DFT results

DFT (r2SCAN) gives Y3Zr2Zn3 in #71 (remark: metallic, and in good metals electrons carry most of the heat) a B/G ratio of 1.72, a speed of sound (longitudinal) of 4.67 km s⁻¹, a transverse sound velocity of 2.67 km s⁻¹, an average sound velocity of 2.97 km s⁻¹, a TD of 312 K and a minimum phonon thermal conductivity of 0.69 W/mK. DFT (r2SCAN) predicts that CoNi15Zn4 in #123 has an average Bader volume per Co atom of 10.3 Å³, an average Bader volume per Ni atom of 11.1 Å³ and an average Bader volume per Zn atom of 10.4 Å³. r2SCAN+rVV10 predicts that InSbSeS2 in P21/m has an elastic constant C46 of -5.7 GPa. DFT (r2SCAN) gives MgHf2Ir2 in P4/mbm a Fermi-level density of states of 0.53 per eV per atom.